Calculated properties

Compound; Space group; System; Functional; Remark; Surface energy [J/m2]
BaZn(CO3)2; No. 148; (01-12)-oriented surface; r2SCAN meta-GGA; -; 0.51
In3GaO6; No. 206; (3 3 2)-oriented surface; r2SCAN meta-GGA; -; 1.12
NiRhB; No. 12; (2 0 -3)-oriented surface, spin polarisation off; r2SCAN meta-GGA; -; 2.11
Fe2TeO6; P42/mnm; (101) surface; r2SCAN meta-GGA; -; 1.16
Hf6RuSb2; No. 189; (11-21)-oriented surface; r2SCAN meta-GGA; -; 1.66
Fe2CuGe2; No. 51; (2 1 1)-oriented surface; r2SCAN meta-GGA; -; 1.51
Nb3Pd; No. 65; (1 1 3)-oriented surface; DFT (PBEsol); -; 2.41
Sc2GaSn3; No. 141; (1 1 6)-oriented surface; r2SCAN meta-GGA; -; 0.87
Gd5Ru2O12; No. 12; (3 1 0)-oriented surface; r2SCAN meta-GGA; -; 1.30
Y5Sb4S; No. 87; (3 1 0)-oriented surface; r2SCAN+rVV10; -; 0.71
CuMg14AlO16; Pmmm; (010) surface; r2SCAN meta-GGA; -; 0.98
Ho2HgPb3; No. 65; (1 5 1)-oriented surface; r2SCAN meta-GGA; -; 0.70
Sr3Sc4O9; No. 146; (02-27)-oriented surface; r2SCAN meta-GGA; -; 1.19
AgCuAl2Se4; No. 82; (1 0 1)-oriented surface; r2SCAN meta-GGA; -; 0.41
Sr2Zn3O5; No. 38; (1 1 1)-oriented surface; r2SCAN meta-GGA; may be polar; 0.85
InAsTe3; No. 14; (0 0 1)-oriented surface; r2SCAN meta-GGA; -; 0.09
La2MgTiO6; P21/c; (111) surface; r2SCAN meta-GGA; perhaps lowered by a distortion; 1.21
VFe3Si2; No. 164; (10-13)-oriented surface; r2SCAN meta-GGA; -; 2.34
thiospinel CuIr2S4; -; (1 1 0)-oriented surface; r2SCAN+rVV10; -; 1.29
Zn2SiSe4; No. 82; (1 0 3)-oriented surface; r2SCAN+rVV10; may be polar; 0.68
YPd2In; No. 194; (10-10)-oriented surface; r2SCAN meta-GGA; -; 1.35
Ta4FeGa; No. 124; (1 0 1)-oriented surface; r2SCAN meta-GGA; -; 2.72
Hf4ZrC4; No. 12; (0 0 1)-oriented surface; r2SCAN meta-GGA; -; 2.28
Pb4SnS5; I4/mmm; (001) surface; r2SCAN meta-GGA; -; 0.23